{"compound": "Si(100)-(2×1):Cl with Cl–Si–Si–Cl dimers", "system": "surface Si atom (bonded to 3 Si, and to C of the adsorbate; 1.9 Å below the adsorbate-free surface's top heavy atom) beside reacted AlMe3 (split into C2H6AlCl (with Cl from the slab, with no bond to the surface) and CH3 (on Si)), 0.85 nm⁻² coverage", "method": "HSE06 ΔSCF on r²SCAN+rVV10 geometries", "remark": "its lab check passed, but had no case like this; other products may be lower", "Si 2p3/2 BE (vs. E_vac of the adsorbate-free surface, one-point calibration to experiment) [eV]": 105.27, "ΔEB(Si 2p3/2) relative to the substrate line [eV]": 0.20}